Computed values

Y₂SbTe (R3m)
functional: r²SCAN+rVV10
4d-projected local density of states at the Fermi level per eV per yttrium atom: 1.15
5s-projected local density of states at the Fermi level per eV per antimony atom: 0.005
5p-projected local density of states at the Fermi level per eV per antimony atom: 0.065
5s-projected local density of states at the Fermi level per eV per tellurium atom: 0.004
5p-projected local density of states at the Fermi level per eV per tellurium atom: 0.054

NaCu3TiSe4 (P-43m)
functional: r²SCAN
average electron effective mass: 1.70 m₀

Cs2CaSnCl6 (Fm-3m)
functional: r²SCAN+rVV10
calculated VBM–CBM gap: 3.89 eV

C₂₈H₃₀MnN₆O₈S₂ (P-1)
functional: r²SCAN+rVV10
bulk modulus B0: 15 GPa

La₄AsP₂N (Cmcm)
functional: r²SCAN+rVV10 shifted to the HSE06 gap
refractive index n (λ → ∞): 3.45
optical dielectric constant: 11.9
n(589 nm): 3.55
optical anisotropy Δn in the long-wavelength limit: 0.341
birefringence at 589 nm: 0.533
direct-transition absorption onset at α = 1 × 10⁴ cm⁻¹: 0.58 eV

Na₂CeYTe₄ (P2/m)
functional: r²SCAN+rVV10
calculated smallest direct band-gap energy Eg,dir: 0.93 eV
calculated band gap including spin-orbit coupling: 0.87 eV

ordered K₁.₅Na₀.₅BeH₄ (P-3m1)
functional: r²SCAN
EFG Vzz (Na): -0.075 ×10²¹ V/m²
electric field gradient asymmetry η at the sodium nucleus: 0.00
absolute value of eQV_zz/h at the sodium nucleus: 0.190 MHz
highest-frequency Na NQR line: 0.095 MHz
EFG Vzz (Be): -0.23 ×10²¹ V/m²
electric field gradient asymmetry η at the beryllium nucleus: 0.00

MgHfIrIn (P4mm)
functional: r²SCAN
logarithmic volume derivative of the magnetic moment: 14.9
bulk modulus −V(∂P/∂V): 84.2 GPa

bütschliite K₂Ca(CO₃)₂
functional: r²SCAN
average Bader volume of K: 18.5 Å^3
average Bader volume of Ca: 11.7 Å^3
average Bader volume of C: 3.3 Å^3
average Bader volume of O: 15.8 Å^3

K₂NpI₄Cl₂ (C2/m), recoil-free γ-ray resonance absorption by neptunium-237
functional: r²SCAN
Np isomer shift relative to NpAl₂: -1 mm/s

BaCo₂(PO₄)₂·H₂O (C2)
functional: r²SCAN+U
occupation n_3p per P atom: 1.0
P 3p-band center vs. VBM (occupied states): -5.43 eV
occupation n_2p per O atom: 5.1
O 2p-band center vs. VBM (occupied states): -3.45 eV

aktashite (Cu₆Hg₃As₄S₁₂)
functional: r²SCAN shifted to the HSE06 gap
calculated onset energy in excess of the band gap Eg: 0.03 eV
direct-transition absorption onset at α = 10 × 10⁴ cm⁻¹: 1.94 eV
absorption coefficient at 589 nm from direct transitions: 13 per μm
η_max of an ideal 0.5 μm thick solar cell (direct transitions only): 31.8 %

Tb₂OsB₆ (Pbam)
functional: r²SCAN
remark: metallic, and in good metals electrons carry most of the heat
bulk-to-shear modulus ratio: 1.10
compressional wave velocity: 6.99 km s⁻¹
transverse wave speed cT: 4.48 km s⁻¹
average speed of sound: 4.92 km s⁻¹
Debye temperature (ΘD): 663 K
minimum lattice thermal conductivity: 1.8 W/(m·K)

BaPt(PO₄)₂ (C2/m)
functional: r²SCAN
electron mass parallel to the b-axis: 0.79 m₀
effective electron mass at 3° to the [10−1] direction: 3.8 m₀
effective electron mass at 2° to the [101] direction: 26 m₀

Pd₃GeSe (Pmc2₁)
functional: r²SCAN
occupation n_4d per Pd atom: 9.2
centre of gravity of the occupied Pd 4d states with respect to the Fermi energy: -3.48 eV
occupation n_4s per Ge atom: 1.5
centre of gravity of the occupied Ge 4s states with respect to the Fermi energy: -9.27 eV
occupation n_4p per Ge atom: 2.5
centre of gravity of the occupied Ge 4p states with respect to the Fermi energy: -4.29 eV

La₃Tl₅ (Cmcm)
functional: r²SCAN
Re εr at 633 nm wavelength: -2.9
imaginary part of the dielectric function at 633 nm: 19